Calculated properties

We ran DFT-PBEsol on KBa<sub>2</sub>SbO [P4/mmm] and found that its E<sub>f</sub> is -1.55 eV/atom.

We ran DFT (r2SCAN) on MoW<sub>3</sub>Se<sub>12</sub> [R-3] and found that its E<sub>f</sub> is -0.23 eV/atom.

We ran DFT-PBEsol on HfNi6Sn [P-6m2] and found that its E<sub>f</sub> is -0.34 eV/atom.

When Zn<sub>2</sub>RhCu [P4mm] is calculated with RPA@r²SCAN, the E<sub>f</sub> is -0.17 eV/atom.

We ran DFT (r2SCAN) on Lu3Bi2SbO6 [C2/m] and found that its E<sub>f</sub> is -2.55 eV/atom.

When Ag<sub>8</sub>TeSe<sub>3</sub> [P1] is calculated with DFT-PBEsol, the E<sub>f</sub> is -0.04 eV/atom.

We ran DFT-PBEsol on Ta<sub>5</sub>VC<sub>6</sub> [P-3m1] and found that its E<sub>f</sub> is -0.64 eV/atom.

Experimentally, CaH2 (Pnma) has a formation enthalpy of -181.5 kJ/mol (single crystal, 298 K). We ran DFT (r2SCAN) on Ni2In-type CaH2 [P63/mmc] (started as P63/mmc) and found that its E<sub>f</sub> is -0.61 eV/atom.

When SnGeO<sub>4</sub> [Pmmm] is calculated with MACE-MPA-0+D3(BJ) (machine-learned potential), the E<sub>f</sub> is -1.83 eV/atom.

We ran SCAN on NbB<sub>4</sub> [P6<sub>3</sub>/mmc] and found that its E<sub>f</sub> is -0.20 eV/atom.

We ran DFT-PBEsol on Al<sub>2</sub>Si [P4/nmm] and found that its E<sub>f</sub> is 0.11 eV/atom.

When LaAu<sub>2</sub>ZnGe [I-4m2] is calculated with r²SCAN+SOC, the E<sub>f</sub> is -0.65 eV/atom.

When MgCd3S4 [I-42m] is calculated with DFT (LDA) (remark: doubtful: it includes the strain energy of another functional's geometry), the E<sub>f</sub> is -0.87 eV/atom.

When Nb<sub>2</sub>Mo<sub>2</sub>CN<sub>3</sub> [P3m1] is calculated with DFT (r2SCAN), the E<sub>f</sub> is -0.73 eV/atom.

We ran SCAN on TiRuCN [I-4m2] and found that its E<sub>f</sub> is -0.37 eV/atom.

We ran hybrid DFT (HSE06) on LaYAg<sub>2</sub> [Fm-3m] (remark: doubtful: it includes the strain energy of another functional's geometry) and found that its E<sub>f</sub> is -0.30 eV/atom.

We ran rSCAN on Ca<sub>2</sub>Al<sub>3</sub>GaTe<sub>8</sub> [Pm] (remark: doubtful: it includes the strain energy of another functional's geometry) and found that its E<sub>f</sub> is -0.90 eV/atom.

We ran MS-B86bl on Ti<sub>3</sub>InN [Pm-3m] and found that its E<sub>f</sub> is -0.85 eV/atom.

When ZnCdTe2 [Pmc21] is calculated with DFT (r2SCAN), the E<sub>f</sub> is -0.55 eV/atom.

We ran hybrid DFT (HSE06) on Pb<sub>6</sub>S<sub>5</sub>Te [C2/m] (remark: doubtful: it includes the strain energy of another functional's geometry) and found that its E<sub>f</sub> is -0.51 eV/atom.

We ran PET-OMat-S (machine-learned potential) on TiPtAl<sub>2</sub> [P4/mmm] and found that its E<sub>f</sub> is -0.69 eV/atom.

When GaAlB2N4 [Amm2] is calculated with OFR2, the E<sub>f</sub> is -0.91 eV/atom.

We ran r²SCAN+SOC on Au3Cd2 [I4/mmm] (remark: doubtful: it includes the strain energy of another functional's geometry) and found that its E<sub>f</sub> is -0.16 eV/atom.

When Cd2SSe [P-4m2] is calculated with DFT (LDA), the E<sub>f</sub> is -0.60 eV/atom.

When Na3SbTe3 [R3m] is calculated with DFT-PBEsol, the E<sub>f</sub> is -0.56 eV/atom.

When RbCu3S2 [C2/m] is calculated with DFT-PBEsol, the E<sub>f</sub> is -0.50 eV/atom.

We ran DFT-PBEsol on BaCuScSe<sub>3</sub> [P2<sub>1</sub>/m] and found that its E<sub>f</sub> is -1.51 eV/atom.

When Ba6Bi3IBr2 [C2/m] is calculated with DFT-PBEsol, the E<sub>f</sub> is -1.48 eV/atom.

When PtSiS3 [C2/m] is calculated with rSCAN (remark: doubtful: it includes the strain energy of another functional's geometry), the E<sub>f</sub> is -0.64 eV/atom.

When Ga<sub>2</sub>BAlN<sub>3</sub>As [Pm] is calculated with r²SCAN-L, the E<sub>f</sub> is -0.61 eV/atom.

We ran DFT (r2SCAN) on Mn<sub>2</sub>FeIn [F-43m] (remark: not the ground state) and found that its E<sub>f</sub> is 0.16 eV/atom.

We ran hybrid DFT (HSE06) on Cu<sub>4</sub>Al<sub>3</sub>GaGe<sub>4</sub> [I4mm] and found that its E<sub>f</sub> is 0.01 eV/atom.